decomposition of surface-bound COOH to surface-bound CO2 and hydrogen adatom on W(110) / rev-vdW-DF2 (remark: this method missed its lab check) / activation barrier relative to the adsorbed reactant: 0.70 eV
reaction cod* → cyclo[CH2CH2CHCHCH2CHCHCH]* + H* on Rh(211), cod: 1,5-cyclooctadiene / r2SCAN+rVV10//rev-vdW-DF2 (remark: the same calculation in rev-vdW-DF2 missed its lab check; the slab's lower magnetic state isn't used) / activation barrier relative to the adsorbed reactant: 0.29 eV / ETS relative to the gas-phase reactant: -2.87 eV
Al(CH3)(ads) → Al(ads) + CH3(ads) on CoAl(110) with mixed Al/Co termination / rev-vdW-DF2 (remark: this method missed its lab check) / activation barrier relative to the adsorbed reactant: 1.29 eV
decomposition of surface-bound CH3 to surface-bound CH2 and hydrogen adatom on Pt(111) / r2SCAN+rVV10//rev-vdW-DF2 (remark: the same calculation in rev-vdW-DF2 missed its lab check) / activation barrier relative to the adsorbed reactant: 0.63 eV
reaction iPr-dad* → CH3CH(CH3)NCHCHNC(CH3)CH3* + H* on Al/Ni-terminated NiAl(110), iPr-dad: 1,4-diisopropyl-1,4-diazabutadiene / RPBE//rev-vdW-DF2 / activation barrier relative to the adsorbed reactant: 0.92 eV / ETS relative to the gas-phase reactant: 0.93 eV
loss of one Br atom from adsorbed SiBrCH3 to the surface, forming SiCH3* and Br*, on Si-terminated NbSi2(10-12) / RPBE//rev-vdW-DF2 (remark: the saddle has no imaginary mode on a rigid slab; the surface itself rearranges) / activation barrier relative to the adsorbed reactant: 0.21 eV
splitting of AlH(CH3)Cl* into AlHCl* and CH3* on the Al3Ti(110) surface with aluminum as the outermost layer / RPBE//rev-vdW-DF2 (remark: the saddle is mainly another motion than the bond's breaking) / activation barrier relative to the adsorbed reactant: 0.58 eV / ETS relative to the gas-phase reactant: -0.55 eV
reaction AlCpCl2* → AlCpCl* + Cl* on Al-terminated γ-TiAl(110) / rev-vdW-DF2 (remark: this method missed its lab check; the top lies below the separated reactants or products) / activation barrier relative to the adsorbed reactant: 0.14 eV / ETS relative to the gas-phase reactant: -1.90 eV
decomposition of surface-bound SiCl2CH3 to surface-bound SiClCH3 and chlorine adatom on Ir(111) / optB88-vdW//rev-vdW-DF2 (remark: the same calculation in rev-vdW-DF2 missed its lab check) / activation barrier relative to the adsorbed reactant: 0.37 eV
*SiCl2N(CH3)2 → *SiClN(CH3)2 + *Cl on the Ni/Si-terminated NiSi(111) facet / RPBE//rev-vdW-DF2 / activation barrier relative to the adsorbed reactant: 1.04 eV
AlCl3* dissociation to AlCl2* + Cl* over Cu-precovered (21.9 nm⁻²), Al-terminated θ-CuAl2(001), cell cross-section 1.46 nm^2 / r2SCAN+rVV10//rev-vdW-DF2 (remark: the same calculation in rev-vdW-DF2 missed its lab check on clean surfaces' barriers; the surface itself rearranges; the layer rearranges into a lower form than its reference; an adsorbed state may be short-lived; the layer has a lower arrangement that the search missed; the barrier may be too high, as the path starts above the reactants' lowest state; the saddle has no imaginary mode on a rigid slab; counts from the reactant's rearranged layer; the top may be too high, as its layer is in a higher form than the reactant's; the layer is metastable; the saddle is mainly another motion than the bond's breaking) / activation barrier relative to the adsorbed reactant: 0.26 eV
elementary step NO* → N* + O* on the Ru/Si-terminated (110) surface of RuSi in the CsCl structure / r2SCAN+rVV10//rev-vdW-DF2 (remark: the same calculation in rev-vdW-DF2 missed its lab check) / activation barrier relative to the adsorbed reactant: 0.50 eV
decomposition of surface-bound HCN to surface-bound CH and nitrogen adatom on Ru(0001) / optB88-vdW//rev-vdW-DF2 (remark: the same calculation in rev-vdW-DF2 missed its lab check) / activation barrier relative to the adsorbed reactant: 0.64 eV / ETS relative to the gas-phase reactant: -1.23 eV
the reaction cyclo[CH(Si)CHCHCHCH]* → (Cp)* + Si* on Si-terminated C54-TiSi2(111) / rev-vdW-DF2 (remark: this method missed its lab check; the surface itself rearranges) / activation barrier relative to the adsorbed reactant: 0.30 eV
decomposition of surface-bound BH2 to surface-bound BH and hydrogen adatom on Mo(111) / RPBE//rev-vdW-DF2 / activation barrier relative to the adsorbed reactant: 0.47 eV
SiH3SiH2SiH2* → SiH3SiH2* + SiH2* step on the ScSi(010) slab with Sc and Si in its terminating layer (bulk axis order c < a < b) / rev-vdW-DF2 (remark: this method missed its lab check; the program warned about an electronic state) / activation barrier relative to the adsorbed reactant: 0.58 eV
the reaction CH3N* → CH2N* + H* on Si-terminated tetragonal MoSi2(112) / optB88-vdW//rev-vdW-DF2 (remark: the same calculation in rev-vdW-DF2 missed its lab check; the surface itself rearranges; the barrier may be too low, as DFT didn't follow the whole path) / activation barrier relative to the adsorbed reactant: 1.40 eV
*AlClI2 → *AlI2 + *Cl on the Al/Sc-terminated Al3Sc(111) facet / RPBE//rev-vdW-DF2 / activation barrier relative to the adsorbed reactant: 0.23 eV / ETS relative to the gas-phase reactant: -0.93 eV
reaction Al(iPr-amd)* → Al* + iPr-amd* on Cu(111), iPr-amd: N,N'-diisopropylacetamidinate / r2SCAN+rVV10//rev-vdW-DF2 (remark: the same calculation in rev-vdW-DF2 missed its lab check) / activation barrier relative to the adsorbed reactant: 1.93 eV
the reaction CH3C(C)CH2* → CH3C(C)CH* + H* on Ni(111) / RPBE//rev-vdW-DF2 / activation barrier relative to the adsorbed reactant: 0.56 eV
Al(N(CH3)2)(acac)* → Al(N(CH3)2)* + acac* on Al/Rh-terminated RhAl(110), acac: acetylacetonate / rev-vdW-DF2 (remark: this method missed its lab check; DFT didn't follow the whole path) / activation barrier relative to the adsorbed reactant: 1.55 eV
reaction Pt(cyclo[CH2CH2CHCHCH2CHCHCH])(CH3)2* → Pt(CH3)2* + cyclo[CH2CH2CHCHCH2CHCHCH]* on Si-terminated PtSi(011) (axes b < a < c) / rev-vdW-DF2 (remark: this method missed its lab check; the saddle is mainly another motion than the bond's breaking) / activation barrier relative to the adsorbed reactant: 1.04 eV
loss of one H atom from adsorbed COH to the surface, forming CO* and H*, on Al-terminated Al3Ta(110) / rev-vdW-DF2 (remark: this method missed its lab check) / activation barrier relative to the adsorbed reactant: 0.78 eV
bond cleavage in Ta(NH2)I2* yielding Ta(NH2)I* + I* on ε-TaN(10-11) terminated by N atoms / optB88-vdW//rev-vdW-DF2 (remark: the same calculation in rev-vdW-DF2 missed its lab check) / activation barrier relative to the adsorbed reactant: 0.18 eV